First-principles data

1. WRh2Cu (I4/mmm, no. 139): PET-OMAD-S (machine-learned potential) shear modulus (Hill average) 108.0 GPa, Young's modulus (Hill average) 285.5 GPa, elastic constant C11 358.4 GPa, elastic constant C12 208.3 GPa, elastic constant C13 218.6 GPa, elastic constant C33 392.4 GPa
2. Sc5Pd4Al (P4/mmm, no. 123): MACE-MPA-0 (machine-learned potential) shear modulus (Hill average) 35.19 GPa, Young's modulus (Hill average) 93.41 GPa, elastic constant C11 130.4 GPa, elastic constant C12 77.43 GPa, elastic constant C13 74.21 GPa, elastic constant C33 104.5 GPa
3. ScAl2Si2 (P-3m1, no. 164): PET-OMAD-S (machine-learned potential) shear modulus (Hill average) 41.76 GPa, Young's modulus (Hill average) 107.4 GPa, elastic constant C11 131.2 GPa, elastic constant C12 65.60 GPa, elastic constant C13 55.88 GPa, elastic constant C33 137.2 GPa
4. spinel CdIn2O4: GGA-PBEsol shear modulus (Hill average) 45.42 GPa, Young's modulus (Hill average) 123.1 GPa, elastic constant C11 180.7 GPa, elastic constant C12 121.4 GPa, elastic constant C44 60.45 GPa, Poisson's ratio (Hill average) 0.355
5. MgHg4STe4 (Imm2, no. 44): GGA-PBEsol shear modulus (Hill average) 13.58 GPa, Young's modulus (Hill average) 36.89 GPa, Poisson's ratio (Hill average) 0.358, longitudinal speed of sound in a polycrystal 2.938 km/s, transverse speed of sound in a polycrystal 1.382 km/s, elastic Debye temperature 145.9 K
6. Sn4PbSe5S (C2/m, no. 12): PET-MAD-S 1.6 (machine-learned potential) shear modulus (Hill average) 20.17 GPa, Young's modulus (Hill average) 52.19 GPa, highest zone-centre vibration of the computed cell 150.6 cm⁻¹, energy of mixing from Sn5Se5S and Pb5Se5S in the C2/m structure -13.65 meV/atom, Poisson's ratio (Hill average) 0.294, longitudinal speed of sound in a polycrystal 3.384 km/s
7. GaSI (Pmn21, no. 31): r2SCAN+D3(BJ) shear modulus (Hill average) 12.52 GPa, Young's modulus (Hill average) 30.76 GPa, Poisson's ratio (Hill average) 0.228
8. Ti2N2O (Cmc21): GGA-PBEsol shear modulus (Hill average) 28.02 GPa, Young's modulus (Hill average) 77.07 GPa, Poisson's ratio (Hill average) 0.376, longitudinal speed of sound in a polycrystal 7.012 km/s, transverse speed of sound in a polycrystal 3.131 km/s
9. Sn5Ge4Si7 (Pm, no. 6): MACE-MPA-0 (machine-learned potential) shear modulus (Hill average) 26.70 GPa, Young's modulus (Hill average) 69.60 GPa, Poisson's ratio (Hill average) 0.304, Vickers hardness (empirical estimate) 4.031 GPa
10. HfTiZrNi4Si4 (Imm2, no. 44): r²SCAN shear modulus (Hill average) 118.6 GPa, Young's modulus (Hill average) 293.3 GPa, energy of mixing from Hf2ZrNi4Si4 and Ti2ZrNi4Si4 in the Immm structure 4.729 meV/atom, Poisson's ratio (Hill average) 0.237, longitudinal speed of sound in a polycrystal 6.817 km/s, transverse speed of sound in a polycrystal 4.004 km/s
11. LaRu2Sb2 (I4/mmm, no. 139): MACE-MPA-0 (machine-learned potential) shear modulus (Hill average) 35.28 GPa, Young's modulus (Hill average) 94.59 GPa, elastic constant C11 151.5 GPa, elastic constant C12 73.20 GPa, elastic constant C13 77.80 GPa, elastic constant C33 130.3 GPa
12. AuCu2Sn4 (R-3m, no. 166): PET-OMat-S (machine-learned potential) shear modulus (Hill average) 20.37 GPa, Young's modulus (Hill average) 55.62 GPa, elastic constant C11 94.59 GPa, elastic constant C12 64.02 GPa, elastic constant C13 48.18 GPa, elastic constant C33 110.1 GPa
13. Ba2Ag3HgGa6 (P-6m2, no. 187): PET-MAD-S 1.6 (machine-learned potential) shear modulus (Hill average) 21.28 GPa, Young's modulus (Hill average) 56.51 GPa, highest zone-centre vibration of the computed cell 179.1 cm⁻¹, energy of mixing from BaAg2Ga3 and BaHg2Ga3 in the P6/mmm structure 0.556 meV/atom, Poisson's ratio (Hill average) 0.328, longitudinal speed of sound in a polycrystal 3.311 km/s
14. KSO4 (P-1, no. 2): MACE-MPA-0 (machine-learned potential) (remark: doubtful: it relaxed to a cell whose proportions differ from the given one's by over 8%) shear modulus (Hill average) 7.18 GPa, Young's modulus (Hill average) 18.58 GPa, Poisson's ratio (Hill average) 0.293, longitudinal speed of sound in a polycrystal 3.310 km/s, transverse speed of sound in a polycrystal 1.790 km/s, elastic Debye temperature 232.7 K
15. La4SSe5 (Immm): PET-OMat-S (machine-learned potential) shear modulus (Hill average) 21.86 GPa, Young's modulus (Hill average) 57.32 GPa, Poisson's ratio (Hill average) 0.311, longitudinal speed of sound in a polycrystal 3.932 km/s, transverse speed of sound in a polycrystal 2.059 km/s, elastic Debye temperature 216.8 K
16. Ba2CuSi2O7 (P-421m, no. 113): MACE-MPA-0 (machine-learned potential) shear modulus (Hill average) 35.83 GPa, Young's modulus (Hill average) 93.17 GPa, elastic constant C11 134.4 GPa, elastic constant C12 63.91 GPa, elastic constant C13 50.36 GPa, elastic constant C33 108.8 GPa